First-principles data

RPBE run on Si-doped Σ5 (310)[001] symmetric tilt grain boundary of bcc W, one solute atom per 0.79 nm² (remark: the same calculation in r2SCAN missed its lab check) finished: E_seg,min (from a bulk W substitutional site, negative if bound) = -1.05 eV
r²SCAN run on Si at the coincidence boundary between W (001) and TiN (001), substituting on the most open W site, one solute atom per 0.80 nm², matched at 8:9 surface cells, rotated by 45°, TiN strained by -0.2% and -0.2% (remark: not checked against measurements; an idealized interface, with no sites tried inside the TiN) finished: impurity segregation energy with respect to the substitutional position in bulk W (negative = attractive) = -0.41 eV